Calculated properties

| crystal | space group | system | theory | remark | ΔE_sub [eV] |
|---|---|---|---|---|---|
| Be2 Se1 Te1 | I4̄2d | Bi_{Te}, 1 in 16 | r2SCAN+rVV10 | doubtful: it includes the strain energy of another functional's geometry | 2.8 |
| Cu1 S7 Si1 Y3 | P6₃ | As_{S} (site 2 of 3), 1 in 14 | DFT (PBEsol) | doubtful | 2.7 |
| Sb3 Sn1 | R3̄m | Si_{Sb}, 1 in 24 | HSE06 hybrid DFT | - | 0.9 |
| In4Ga3AlSb8 | Cm | Cd substituting for Ga (site 2 of 3), 1 in 6 | MACE-MPA-0 (machine-learned potential) | - | 0.2 |
| Pb4SeTe3 | Pm | Sb substituting for Pb (site 3 of 4), 1 in 16 | PET-OMat-S (machine-learned potential) | - | 1.0 |
| cubic Laves phase LaPt₂ | - | Au_{Pt}, 1 in 16 | HSE06 hybrid DFT | - | 1.1 |
| Bi1 In1 | P4/nmm | P_{In}, 1 in 16 | SOGGA | doubtful: it includes the strain energy of another functional's geometry | 0.8 |
| thortveitite-type In₂Si₂O₇ | - | W_{Si}, 1 in 6 | DFT-LDA | doubtful: it includes the strain energy of another functional's geometry | 5.3 |